crystal & symmetry & functional & remark & result & lab value \\
\hline
InN & F-43m, no. 216 & HSE & - & computed bandgap energy 0.56 eV & band gap 0.61 eV (zincblende, direct) \\
B₃P₂Sb & P3m1, no. 156 & GW (G0W0 from HSE06) & - & computed bandgap energy 0.76 eV & - \\
Be3CdS3Se & R3m & BEEF-vdW & without LO-TO splitting & ω_max(Γ) 608 cm⁻¹ & - \\
Ti₂GeC & R-3m, no. 166 & HSE & - & computed bandgap energy 0.00 eV & Ti2GeC (MAX phase): band gap 0 eV (metallic, no gap) \\